Q: What does diffusion Monte Carlo on cohesion (with LDA's fixed nodes) give for Mg5Be7As8 (P-42m)?
A: The E_coh (DMC) is 3.09 eV per atom.

Task: estimate the diffusion Monte Carlo on cohesion (with LDA's fixed nodes) result for dicalcium silicide (Ca₂Si) (P4/n, #85).
Answer: E_coh (DMC) 3.09 eV per atom

Q: What does diffusion Monte Carlo on cohesion (with LDA's fixed nodes) give for strontium magnesium fluoride (SrMgF₄) (Cmc2₁, #36)?
A: The E_coh (DMC) is 5.16 eV per atom.

Task: estimate the diffusion Monte Carlo on cohesion (with LDA's fixed nodes) result for Cs₃C₂Br (Cm, #8).
Answer: E_coh (DMC) 3.65 eV per atom

Q: What does diffusion Monte Carlo on cohesion (with LDA's fixed nodes) give for silicon monosulfide (SiS) (C2/c, #15)?
A: The E_coh (DMC) is 4.24 eV per atom.

Q: What does diffusion Monte Carlo on cohesion (with LDA's fixed nodes) give for tetraiodosilane (SiI₄) (I-42m, #121)?
A: The E_coh (DMC) is 2.41 eV per atom.
When SiI4 (Pa-3) is measured, the cohesive energy is 2.18 eV per atom (heats of formation).

Q: What does diffusion Monte Carlo on cohesion (with LDA's fixed nodes) give for Sr₃C₄Te (C2/m, #12)?
A: The E_coh (DMC) is 5.34 eV per atom.

Task: estimate the diffusion Monte Carlo on cohesion (with LDA's fixed nodes) result for SiPN₃ (Cc, #9).
Answer: E_coh (DMC) 5.32 eV per atom

Q: What does diffusion Monte Carlo on cohesion (with LDA's fixed nodes) give for Be₂PN₃ (Cmc2₁, #36)?
A: The E_coh (DMC) is 5.30 eV per atom.

Q: What does diffusion Monte Carlo on cohesion (with LDA's fixed nodes) give for cesium strontium iodide (CsSrI₃) (Pnma, #62)?
A: The E_coh (DMC) is 3.27 eV per atom.

Q: What does diffusion Monte Carlo on cohesion (with LDA's fixed nodes) give for BaMgO₂ (barium magnesium oxide) (P3₁21, #152)?
A: The E_coh (DMC) is 5.01 eV per atom.

Task: estimate the diffusion Monte Carlo on cohesion (with LDA's fixed nodes) result for BaZr2F10 (C2/c).
Answer: E_coh (DMC) 5.90 eV per atom